Simulation summary

- LiYbPb (P-6m2): DFT (r2SCAN) (remark: metallic, and in good metals electrons carry most of the heat) B/G 1.13, vl 3.11 km s⁻¹, vt 1.98 km s⁻¹, vm 2.18 km s⁻¹, Debye temperature 223 K, lower limit of lattice thermal conductivity 0.46 W/mK
- ZnCe2BaN4 (Cmcm): DFT (r2SCAN) electron DOS mass mde 11 m0, effective density of states for electrons at T = 300 K 8.6e+20 cm⁻³, gap to the next-higher conduction band 0.00 eV, mh* 1.7 m0, DOS effective mass m*_DOS (holes) 4.3 m0, VB effective density of states at 300 K 2.3e+20 cm⁻³
- Cs2HgCdCl6 (Fm-3m): r2SCAN+rVV10 atomic volume 29 Å³ per atom
- Cu5Sr2F14 (C2/c): r2SCAN shifted to the HSE06 gap zero-frequency electronic refractive index 1.54, clamped-ion dielectric permittivity ε(∞) 2.38, n at 589 nm 1.56, long-wavelength Δn 0.045, Δn at 589 nm 0.051, Abbe number (νd) 51
- Re6P13 (R-3): DFT (r2SCAN) (remark: metallic, and in good metals electrons carry most of the heat) B/G 1.65, vl 6.28 km s⁻¹, vt 3.64 km s⁻¹, vm 4.04 km s⁻¹, Debye temperature 481 K, lower limit of lattice thermal conductivity 1.2 W/mK
- CaKRb3Cl6 (R-3c): r2SCAN+rVV10 Rb 4p orbital occupancy per atom 6.0, band center ε_4p − E_VBM of occupied Rb states -8.23 eV, K 3p orbital occupancy per atom 6.0, band center ε_3p − E_VBM of occupied K states -11.04 eV, Cl 3p orbital occupancy per atom 5.8, band center ε_3p − E_VBM of occupied Cl states -0.67 eV
- HgAgPS3 (Cc): hybrid DFT (HSE06) calculated band gap 2.0 eV
- AgPbUS4 (Imma): r2SCAN+rVV10 net magnetic moment μ 0.0 μB/atom